Calculated properties

* SrSbO$_{2}$Cl in Cmcm: r2SCAN average electronic part of the relative permittivity 3.820, polarization-averaged long-wavelength refractive index 1.954
* Zn3BiI3 in Pm: r²SCAN+D3(BJ)-ATM (remark: doubtful) average electronic part of the relative permittivity 6.500, polarization-averaged long-wavelength refractive index 2.549
* Li$_{2}$YScS$_{4}$ in P2/m: EV93 average electronic part of the relative permittivity 5.832, polarization-averaged long-wavelength refractive index 2.415
* BaMgPH in P6$_{3}$mc, (0001) plane strained biaxially by -3%, remaining dimensions unchanged: EV93 average electronic part of the relative permittivity 6.184, polarization-averaged long-wavelength refractive index 2.487
* Tl$_{3}$VSe$_{3}$S in R3m: PBEsol average electronic part of the relative permittivity 9.793, polarization-averaged long-wavelength refractive index 3.129
* Be3HgTe4 in P-43m: PBEsol (remark: doubtful) average electronic part of the relative permittivity 9.239, polarization-averaged long-wavelength refractive index 3.040
* ordered Cs$_{1.5}$K$_{0.5}$S in P$\bar{4}$m2: r2SCAN average electronic part of the relative permittivity 3.205, polarization-averaged long-wavelength refractive index 1.790, n$_{e}$ − n$_{o}$ 0.001
* Be2CuInTe4 in I-42m: GAM average electronic part of the relative permittivity 9.312, polarization-averaged long-wavelength refractive index 3.052
* Ga2S3 in I41md: GAM average electronic part of the relative permittivity 4.587, polarization-averaged long-wavelength refractive index 2.142, n$_{e}$ − n$_{o}$ -0.040 [lab value: Ga2S3 (β, monoclinic, Cc): size of the birefringence = 0.0239 (single crystal); Ga2S3 (γ, F-43m): electronic permittivity = 5.8 (298 K, infrared reflectivity)]
* MgCu$_{2}$HfTe$_{4}$ in I$\bar{4}$2m, (001) biaxial strain, ε = -3%: r2SCAN (remark: doubtful) average electronic part of the relative permittivity 8.920, polarization-averaged long-wavelength refractive index 2.987
* HfZr2GeO8 in I-42m: PBEsol average electronic part of the relative permittivity 5.147, polarization-averaged long-wavelength refractive index 2.269, n$_{e}$ − n$_{o}$ -0.098
* LiGaSeS in I2$_{1}$2$_{1}$2$_{1}$: HLE16 average electronic part of the relative permittivity 4.270, polarization-averaged long-wavelength refractive index 2.066
* Na$_{4}$H$_{2}$O$_{2}$BrCl in Pm: PBEsol average electronic part of the relative permittivity 2.640, polarization-averaged long-wavelength refractive index 1.625
* Li$_{2}$Ba$_{2}$ZrS$_{5}$ in C2/m, (001) biaxial strain, ε = +1%: r2SCAN average electronic part of the relative permittivity 5.339, polarization-averaged long-wavelength refractive index 2.311
* CsAuSe$_{2}$O$_{8}$ in P$\bar{1}$: r²SCAN+D3(BJ)-ATM average electronic part of the relative permittivity 3.183, polarization-averaged long-wavelength refractive index 1.784
* ordered Sn$_{0.75}$Ge$_{0.25}$O$_{2}$ in Immm: r2SCAN average electronic part of the relative permittivity 4.148, polarization-averaged long-wavelength refractive index 2.037